Calculated properties

Compound	Space group	System	Method	Calculated smallest direct gap [eV]
K<sub>4</sub>ZnP<sub>2</sub>	R-3m, No. 166	biaxially strained by +1% in the (0001) plane, cell otherwise fixed	revPBE	1.098